[r2SCAN molecular dynamics] Br-terminated Si(100)-(2×1) (one Br per dimer atom), one impact of a neutral 15 eV Ar atom, incident along the normal, aimed at a point 0.1 Å from the middle of the widest gap between the top atoms, on a line that passes 1.90 Å from Si 1.2 Å below the top and 0.15 Å from Si 2.5 Å below the top, slab at 0 K, depths below the host's highest atom, negative above it (remark: the total energy wasn't well conserved; one trajectory, not a mean): E_kin,slab(t = 661.5 fs) = 4.15 eV